Q: What does DFT-LDA give for TaSiC$_{2}$ (space group P$\bar{4}$m2)?
A: The density of states N(E) averaged over approximately E$_{F}$ ± 0.2 eV is 0.511 states/eV per atom, the average electron speed at the Fermi level is 4.131 10⁵ m/s, the polarization-averaged intraband plasma energy is 4.675 eV, the ab-plane unscreened plasma frequency is 5.062 eV, the c-axis Drude plasma frequency is 3.783 eV and the product of resistivity and electron mean free path, averaged over directions is 10.80 10⁻¹⁶ Ω m².

Task: estimate the GGA-PBE result for B2 ScCd (space group Pm$\bar{3}$m).
Answer: density of states N(E) averaged over approximately E$_{F}$ ± 0.2 eV 1.071 states/eV per atom and average electron speed at the Fermi level 3.295 10⁵ m/s

Task: estimate the GGA-PBE result for fluorite-type PtSn2 (space group Fm-3m).
Answer: density of states N(E) averaged over approximately E$_{F}$ ± 0.2 eV 0.333 states/eV per atom and average electron speed at the Fermi level 9.106 10⁵ m/s

Task: estimate the AM05 result for B2 IrAl (at p = 2 GPa) (remark: doubtful).
Answer: density of states N(E) averaged over approximately E$_{F}$ ± 0.2 eV 0.225 states/eV per atom

Q: What does GGA-PBE give for IrO2 (space group P42/mnm) (+2.4% biaxial strain in the (001) plane, other dimensions held)?
A: The density of states N(E) averaged over approximately E$_{F}$ ± 0.2 eV is 0.543 states/eV per atom, the E$_{strain}$ is 20.84 meV atom⁻¹ and the average in-plane stress (tensile positive) is 11.96 GPa.

Task: estimate the DFT-LDA result for tungsten molybdenum boride (WMoB) (space group P3m1) (in the WMoC lattice).
Answer: density of states N(E) averaged over approximately E$_{F}$ ± 0.2 eV 0.382 states/eV per atom and average electron speed at the Fermi level 5.955 10⁵ m/s

Task: estimate the WC result for elemental silver (Ag) (at p = 9 GPa).
Answer: density of states N(E) averaged over approximately E$_{F}$ ± 0.2 eV 0.253 states/eV per atom and average electron speed at the Fermi level 14.42 10⁵ m/s

Q: What does WC give for vanadium hemicarbide (V$_{2}$C) (space group P$\bar{3}$m1)?
A: The density of states N(E) averaged over approximately E$_{F}$ ± 0.2 eV is 0.515 states/eV per atom.

Task: estimate the GGA-PBE result for PtCu2 (space group Fd-3m).
Answer: density of states N(E) averaged over approximately E$_{F}$ ± 0.2 eV 0.355 states/eV per atom

Q: What does r2SCAN+D4 give for Sm-type metallic lithium (sheared by +1.12% between the [11$\bar{2}$0] and [0001] axes)?
A: The density of states N(E) averaged over approximately E$_{F}$ ± 0.2 eV is 0.457 states/eV per atom, the average electron speed at the Fermi level is 8.522 10⁵ m/s, the E$_{strain}$ is 0.056 meV atom⁻¹ and the shear component of the stress tensor is 0.066 GPa.

Task: estimate the PBEsol+SOC result for ZrGa$_{2}$Al intermetallic (space group Fm$\bar{3}$m) (in the ZrCu$_{2}$Al lattice).
Answer: density of states N(E) averaged over approximately E$_{F}$ ± 0.2 eV 0.856 states/eV per atom and average electron speed at the Fermi level 4.595 10⁵ m/s

Task: estimate the GGA-PBEsol result for TiTaCu$_{2}$ intermetallic (space group P4/mmm).
Answer: density of states N(E) averaged over approximately E$_{F}$ ± 0.2 eV 1.049 states/eV per atom, average electron speed at the Fermi level 2.092 10⁵ m/s, spin polarization ratio near the Fermi energy -4.47 %, modulus of rigidity (Hill average) 37.16 GPa, E$_{VRH}$ 104.1 GPa and C$_{11}$ 198.4 GPa

Q: What does GGA-PBE give for K (space group Im-3m) (-1.6% biaxial strain in the (110) plane)?
A: The density of states N(E) averaged over approximately E$_{F}$ ± 0.2 eV is 0.654 states/eV per atom, the average electron speed at the Fermi level is 9.014 10⁵ m/s, the polarization-averaged intraband plasma energy is 4.642 eV, the product of resistivity and electron mean free path, averaged over directions is 20.21 10⁻¹⁶ Ω m², the E$_{strain}$ is 1.076 meV atom⁻¹ and the average in-plane stress (tensile positive) is -0.184 GPa.
In experiments on unstrained K (bcc, Im-3m), the plasma energy is 3.72 eV (optical).

Q: What does WC give for AgCuSn$_{2}$ intermetallic (space group P$\bar{3}$m1)?
A: The density of states N(E) averaged over approximately E$_{F}$ ± 0.2 eV is 0.341 states/eV per atom and the average electron speed at the Fermi level is 10.66 10⁵ m/s.

Task: estimate the GGA-PBE result for CsCl-type AuLu.
Answer: density of states N(E) averaged over approximately E$_{F}$ ± 0.2 eV 0.490 states/eV per atom, average electron speed at the Fermi level 7.188 10⁵ m/s, polarization-averaged intraband plasma energy 5.773 eV and product of resistivity and electron mean free path, averaged over directions 11.68 10⁻¹⁶ Ω m²

Task: estimate the GGA-PBE result for body-centered cubic barium metal.
Answer: density of states N(E) averaged over approximately E$_{F}$ ± 0.2 eV 1.268 states/eV per atom, average electron speed at the Fermi level 3.726 10⁵ m/s, modulus of rigidity (Hill average) 5.72 GPa, E$_{VRH}$ 14.12 GPa, C$_{11}$ 11.85 GPa and C$_{12}$ 7.30 GPa
Experiment gives it a shear modulus of 4.9 GPa (bcc), a Young's modulus of 13 GPa (bcc), a C11 of 12.6 GPa (single crystal) and a C12 of 8 GPa (single crystal).

Q: What does GGA-PBE give for MoSiC2 (space group P-4m2)?
A: The density of states N(E) averaged over approximately E$_{F}$ ± 0.2 eV is 0.694 states/eV per atom and the average electron speed at the Fermi level is 3.790 10⁵ m/s.

Task: estimate the GGA-PBEsol result for hcp cadmium metal (biaxially strained by -1.5% in the (10$\bar{1}$0) plane) (remark: doubtful).
Answer: density of states N(E) averaged over approximately E$_{F}$ ± 0.2 eV 0.224 states/eV per atom and E$_{strain}$ 3.822 meV atom⁻¹

Q: What does PBE+D3 give for copper (Cu) ([111] axis strained uniaxially by +3%)?
A: The density of states N(E) averaged over approximately E$_{F}$ ± 0.2 eV is 0.295 states/eV per atom, the average electron speed at the Fermi level is 11.03 10⁵ m/s, the polarization-averaged intraband plasma energy is 9.068 eV, the ab-plane unscreened plasma frequency is 9.083 eV, the c-axis Drude plasma frequency is 9.038 eV and the product of resistivity and electron mean free path, averaged over directions is 6.630 10⁻¹⁶ Ω m².
Experimentally, unstrained Cu (Fm-3m) has a plasma energy of 8.9 eV, a plasma energy of 9.3 eV (bulk) and a plasma energy of 9 eV (approximate, Drude plasma energy).

Task: estimate the GGA-PBEsol result for titanium molybdenum germanide (TiMoGe$_{4}$) (space group P4/mmm).
Answer: density of states N(E) averaged over approximately E$_{F}$ ± 0.2 eV 0.378 states/eV per atom, polarization-averaged intraband plasma energy 4.332 eV, ab-plane unscreened plasma frequency 4.726 eV, c-axis Drude plasma frequency 3.409 eV, product of resistivity and electron mean free path, averaged over directions 15.02 10⁻¹⁶ Ω m² and (ρλ)_ab 13.06 10⁻¹⁶ Ω m²

Q: What does r²SCAN give for Zr2HfC3 (space group P-3m1)?
A: The density of states N(E) averaged over approximately E$_{F}$ ± 0.2 eV is 0.128 states/eV per atom, the polarization-averaged intraband plasma energy is 3.368 eV, the c-axis Drude plasma frequency is 3.327 eV, the product of resistivity and electron mean free path, averaged over directions is 30.71 10⁻¹⁶ Ω m², the (ρλ)_ab is 30.35 10⁻¹⁶ Ω m² and the ρ × λ parallel to the c axis is 31.43 10⁻¹⁶ Ω m².

Task: estimate the WC result for lanthanum hexaboride (LaB$_{6}$) (space group Pm$\bar{3}$m).
Answer: density of states N(E) averaged over approximately E$_{F}$ ± 0.2 eV 0.130 states/eV per atom

Q: What does r²SCAN give for LaRhGa$_{3}$ intermetallic (space group I4mm)?
A: The density of states N(E) averaged over approximately E$_{F}$ ± 0.2 eV is 0.562 states/eV per atom, the modulus of rigidity (Hill average) is 32.25 GPa, the E$_{VRH}$ is 86.67 GPa, the C$_{11}$ is 133.4 GPa, the C$_{12}$ is 53.12 GPa and the C$_{13}$ is 81.41 GPa.

Q: What does LDA (VWN) give for rock-salt LaP (space group Fm-3m) (-0.75% uniaxial strain along [001])?
A: The density of states N(E) averaged over approximately E$_{F}$ ± 0.2 eV is 0.101 states/eV per atom.

Task: estimate the optB88-vdW result for L12 scandium trialuminide.
Answer: density of states N(E) averaged over approximately E$_{F}$ ± 0.2 eV 0.320 states/eV per atom

Task: estimate the WC result for half-Heusler NbCoSb.
Answer: density of states N(E) averaged over approximately E$_{F}$ ± 0.2 eV 1.513 states/eV per atom and average electron speed at the Fermi level 2.105 10⁵ m/s

Q: What does WC give for Nb$_{2}$AsP (space group P$\bar{6}$m2)?
A: The density of states N(E) averaged over approximately E$_{F}$ ± 0.2 eV is 0.249 states/eV per atom and the average electron speed at the Fermi level is 3.003 10⁵ m/s.

Q: What does r²SCAN give for WMoN (space group R3m)?
A: The density of states N(E) averaged over approximately E$_{F}$ ± 0.2 eV is 0.524 states/eV per atom, the average electron speed at the Fermi level is 3.997 10⁵ m/s, the polarization-averaged intraband plasma energy is 4.544 eV, the ab-plane unscreened plasma frequency is 4.876 eV, the c-axis Drude plasma frequency is 3.794 eV and the product of resistivity and electron mean free path, averaged over directions is 11.11 10⁻¹⁶ Ω m².

Q: What does TPSS give for rock-salt ZrN (space group Fm-3m)?
A: The density of states N(E) averaged over approximately E$_{F}$ ± 0.2 eV is 0.333 states/eV per atom and the average electron speed at the Fermi level is 10.20 10⁵ m/s.

Q: What does r²SCAN give for vanadium niobium nitride (VNbN$_{2}$) (space group P$\bar{6}$m2)?
A: The density of states N(E) averaged over approximately E$_{F}$ ± 0.2 eV is 0.253 states/eV per atom, the average electron speed at the Fermi level is 3.312 10⁵ m/s, the polarization-averaged intraband plasma energy is 2.874 eV, the ab-plane unscreened plasma frequency is 2.778 eV, the c-axis Drude plasma frequency is 3.058 eV and the product of resistivity and electron mean free path, averaged over directions is 21.93 10⁻¹⁶ Ω m².

Q: What does DFT-LDA give for diplatinum silicide (Pt$_{2}$Si) (space group I4/mmm)?
A: The density of states N(E) averaged over approximately E$_{F}$ ± 0.2 eV is 0.244 states/eV per atom and the average electron speed at the Fermi level is 10.69 10⁵ m/s.

Task: estimate the DFT-LDA result for hafnium titanium nitride (HfTiN$_{2}$) (space group R3m).
Answer: density of states N(E) averaged over approximately E$_{F}$ ± 0.2 eV 0.380 states/eV per atom and average electron speed at the Fermi level 4.835 10⁵ m/s